First-principles data

Sn$_{3}$CuO$_{4}$ in Fmm2, no. 42 by r2SCAN+D3(BJ) (remark: doubtful) → electron band mass 1.63 mₑ